When an H atom (neighbours Ga at 1.58 Å (which has 3 O), In at 2.23 Å (4 O); nearest O at 2.29 and 2.47 Å) at an O vacancy with one H 3.0 Å away (charge 0; as H on metal; the missing O was bonded to 2 In, 1 Ga and 1 Zn; the metals nearest to the vacant site are In at 2.0 Å, In at 2.1 Å, In at 2.5 Å, Zn at 2.6 Å and Ga at 3.2 Å) in amorphous phase of In-Ga-Zn-O with 3:1:1 cation stoichiometry is calculated with DFT-r2SCAN (remark: not checked against measurements; a learned potential made the glass; this form is never the stable one in HSE06), the isotropic ¹H hyperfine coupling is 51.4 MHz, the principal ¹H hyperfine value (smallest in size) is 49.6 MHz, the principal ¹H hyperfine value (middle in size) is 51.3 MHz and the principal ¹H hyperfine value (largest in size) is 53.3 MHz.